Calculated properties

With r2SCAN on HSE06 geometries, we obtain for the (V_Ga–B_Ga) defect complex in AsGa (charge 0, spin 3/2, about Cs symmetry, nucleus: As with 3 Ga at 2.46 Å, 3.89 Å from the atom with the most spin, mean of 2 alike) (remark: the ground state is unsure) a quadrupole coupling eQVzz/h of ⁷⁵As of 32.5 MHz and a net spin on the atom (in its Voronoi cell) of 0.315 electrons.